{"compound": "Li3CaF5", "space_group": "Immm", "method": "HSE", "theoretical energy band gap [eV]": 9.64}